Simulation summary

r2SCAN meta-GGA run on RbBF4 (space group R3m) finished: ion-clamped dielectric constant = 1.80, lowest zone-centre optical mode frequency = 65 cm-1, highest zone-centre vibrational frequency including the LO shift = 1142 cm-1
r2SCAN+rVV10 run on SnS2C2N2 (space group P-1) finished: D_calc = 2.86 g/cm^3, energy above the convex hull of competing phases = 360 meV/atom, E_coh per atom = 4.82 eV/atom
r2SCAN meta-GGA run on MgTcB4 (space group Pbam) finished: average volume per atom = 9.5 Å3/atom
a learned potential, quasi-harmonic to first order, on a structure that the potential relaxed and DFT didn't run on CoLi2O3 (space group Fddd) finished: orientationally averaged coefficient of linear thermal expansion α at 300 K from a machine-learned interatomic potential = 14.1 10⁻⁶/K, mean linear thermal expansion coefficient from 300 to 1000 K predicted by a machine-learning potential = 17.3 10⁻⁶/K, average Grüneisen parameter at 300 K from a machine-learning potential = 1.39, thermal pressure coefficient αK_T at 300 K (MLIP) = 5.24 MPa/K, αa(300 K) from a machine-learned interatomic potential = 12.2 10⁻⁶/K, MLIP-predicted axial thermal expansion coefficient αb at 300 K = 17.1 10⁻⁶/K
GGA-PBEsol run on TaV3H4 (space group C2/m) finished: average volume per atom = 8.3 Å3/atom
r2SCAN+rVV10, averaged at 300 K run on GaIn2PS2 (space group P3m1) finished: ⟨mh*⟩ = 0.36 m0
HSE06 hybrid DFT run on CrCs3N3 (space group C2/m) finished: theoretical Eg (direct) = 1.80 eV
at 0 K, r2SCAN+rVV10 run on zinc blende ZnSe finished: largest linear electro-optic coefficient at constant strain = 2.68 pm/V, clamped n³r along the optimal direction = 43.3 pm/V, maximum clamped EO figure of merit n³r/εr (εr in the field direction) = 4.66 pm/V
HSE06 hybrid DFT run on Zn2TeO3Cl2 (space group Pccn) finished: theoretical energy gap = 5.08 eV
r2SCAN meta-GGA run on chalcopyrite Ga2AsP (space group I-42d) finished: D_calc = 4.75 g/cm^3, energy above the convex hull of competing phases = 3 meV/atom, E_coh per atom = 3.47 eV/atom
GGA-PBEsol run on LaTcSi3 (space group I4mm) finished: mean linear thermal expansion coefficient at 300 K (full QHA, PBEsol) = 8.9 10⁻⁶/K, fraction of the positive thermal expansion canceled by negative-Grüneisen modes at 300 K (PBEsol) = 0.0 %
r2SCAN meta-GGA run on Sr(N3)2 (space group Fddd) finished: ion-clamped dielectric constant = 2.84, lowest optic-mode frequency ω_opt,min = 56 cm-1, highest zone-centre vibrational frequency including the LO shift = 2247 cm-1, inverse effective dielectric constant (1/ε∞ − 1/ε_0) = 0.189
HSE06 hybrid DFT run on RbScO2 (space group P63/mmc) finished: ion-clamped dielectric constant = 3.55, lowest zone-centre optical mode frequency = 68 cm-1, highest zone-centre vibrational frequency including the LO shift = 611 cm-1
r2SCAN meta-GGA run on CaPdH2 (space group P4/mmm) finished: D_calc = 5.12 g/cm^3, energy above the convex hull of competing phases = 12 meV/atom, N(EF) = 0.24 per eV per atom
PBEsol, at 300 K with vibrations run on RhLaGeSi (space group Cmcm) finished: vibrationally corrected PBEsol equilibrium volume at 300 K = 19.70 Å3/atom
r2SCAN meta-GGA run on PtPdLi2H2 (space group Cmmm) finished: Drude plasma frequency calculated with r2SCAN = 7.00 eV, r2SCAN resistivity of a square wire of width 8 nm at 300 K = 8.4 micro-ohm cm, electrical resistivity due to phonon scattering at 77 K, calculated with Ziman's formula and the r2SCAN functional = 0.54 micro-ohm cm, temperature coefficient of the phonon-limited resistivity at 300 K in r2SCAN = 0.501 % per K, Drude momentum relaxation time at T = 300 K calculated with r²SCAN = 23.1 fs, maximum-to-minimum directional resistivity ratio = 2.04